| Formula | System | Functional | Remark | Result |
|---|---|---|---|---|
| amorphous multicomponent oxide with In, Ga and Zn cations in a mole ratio of 1:4:1 | O atom (of a hydroxyl; neighbours Ga at 1.85 Å (which has 4 O), In at 2.22 Å (6 O); H at 0.969 Å; 0.97 Å from the defect) at interstitial H (charge +1; as a hydroxyl; nearest metals Ga at 2.5 Å, In at 2.7 Å, Ga at 2.8 Å, In at 3.1 Å and Ga at 3.2 Å) | LAK on r2SCAN geometries | such values missed their lab check; a learned potential made the glass; the sign means little, as η is near 1 | ¹⁷O NMR quadrupolar coupling parameter C_Q 6.98 MHz; η (EFG) 0.99 |
| low-density a-InGaZnO4 (ρ = 4.75 g/cm³) | O atom (of a hydroxyl; neighbours Zn at 2.00 Å (which has 4 O), Ga at 2.17 Å (5 O), In at 2.17 Å (5 O); H at 0.977 Å; 0.98 Å from the defect) at interstitial H (charge -1; as a hydroxyl; nearest metals Zn at 2.3 Å, In at 2.6 Å, In at 2.7 Å, In at 2.8 Å and Ga at 2.9 Å) | LAK on r2SCAN geometries | such values missed their lab check; a learned potential made the glass; metals trap two of the electrons, and in HSE06 such forms are almost never as stable as charge +1; includes a lasting rearrangement of the glass | ¹⁷O NMR quadrupolar coupling parameter C_Q -6.50 MHz; η (EFG) 0.23 |
| amorphous multicomponent oxide with In, Ga and Zn cations in a mole ratio of 1:1:4 | O atom (neighbours Ga at 1.89 Å (which has 4 O), Zn at 1.91 Å (4 O), In at 2.13 Å (5 O); 2.3 Å from the defect) at an O vacancy (charge +2; the missing O was bonded to 1 In, 1 Ga and 1 Zn; nearest metals In at 2.3 Å, Zn at 2.5 Å, Ga at 2.7 Å, In at 3.4 Å and In at 3.5 Å) | r2SCAN | such values missed their lab check; a learned potential made the glass | ¹⁷O NMR quadrupolar coupling parameter C_Q 5.18 MHz; η (EFG) 0.66 |
| a-Ga-Zn-O (cation ratio Ga:Zn = 1:5) | O atom (bonded to 1 Ga and 2 Zn; 3.48 Å from the defect) at an O vacancy (charge +2; the missing O was bonded to 1 Ga and 2 Zn; nearest metals Zn at 2.0 Å, Ga at 2.0 Å, Zn at 2.5 Å, Zn at 3.2 Å and Ga at 3.2 Å) | HSE06 on r2SCAN geometries | such values missed their lab check; a learned potential made the glass; the sign means little, as η is near 1 | ¹⁷O NMR quadrupolar coupling parameter C_Q -4.40 MHz |